monoclinic CeY3S6 (P2_1/m, monoclinic) by r2SCAN → D_calc 4.16 g/cm³, energy above the convex hull of competing phases -11 meV/atom, atomization energy per atom 5.83 eV per atom